Computed values

Q: What does DFT (r2SCAN) give for the (11-20) NaTaN₂ surface (space group R-3m, rhombohedral) (6.2 Å film)?
A: The valence band maximum below the vacuum level is 4.0 eV.

Task: estimate the PET-OMat-S (machine-learned potential) result for a neutral Va_Zn center (site 1 of 2) in ordered Cd₀.₂Hg₀.₄Zn₀.₄Te (space group Cm, monoclinic) (30-atom cell, from the pure elements).
Answer: energy of formation 1.9 eV

Task: estimate the DFT (PBEsol) result for FeCu4Al5 (space group C2/m).
Answer: unit cell dimension a 11.93 angstrom, b-axis lattice constant 3.998 angstrom, cell length c 6.681 angstrom, crystallographic density Dx 5.514 g/cm3, average nearest-neighbour interatomic distance 2.433 angstrom and β (conventional cell) 122.8 degrees

Q: What does DFT (PBEsol) give for the (010) PtPdSi₂ surface (space group P2₁/m, monoclinic) (5.3 Å film)?
A: The surface energy per unit area is 1.7 J/m2.

Q: What does rev-vdW-DF2 give for an atomically thin sheet of brucite (MgH₂O₂) (1 layer)?
A: The hole eff. mass (directional harmonic avg.) is 1.110 m0.

Q: What does MACE-MPA-0 (machine-learned potential) give for Ga₄Al₂N₄SbP (space group Cm, monoclinic)?
A: The bulk modulus B is 62 GPa.

Q: What does RPBE give for the (001) MnGe surface (space group P2₁3, cubic) (4.6 Å film)?
A: The total magnetic moment per atom is 1.2 μ_B/atom.

Q: What does DFT (PBEsol) give for a neutral W_Ge center in ordered W₀.₅Mo₀.₅Ge₀.₅Si₁.₅ (space group P4mm, tetragonal) (24-atom cell)?
A: The mean outward NN displacement Δr around the defect is 0.001 angstrom and the maximum displacement of a host atom from its unrelaxed position is 0.025 angstrom.

Task: estimate the DFT (LDA) result for a neutral Va_Li center (6-fold site) in Li₄NI (space group R-3m, rhombohedral) (24-atom cell, from the pure elements).
Answer: energy of formation 1.5 eV

Q: What does DFT (r2SCAN) give for the (0001) D019 Mg₃Sn surface (7.7 Å film)?
A: The WF is 3.6 eV.

Q: What does DFT (r2SCAN) give for a neutral Se vacancy (site 5 of 5) in Pt3TeSe5 (space group P3m1) (36-atom cell)?
A: The electronic density of states near the Fermi level (within about 0.4 eV) is 0.286 states/eV per atom.

Q: What does optB88-vdW give for the (110) ordered Hf₀.₅Ti₀.₅GeSi surface (space group F222, orthorhombic) (4.3 Å film)?
A: The WF is 4.1 eV.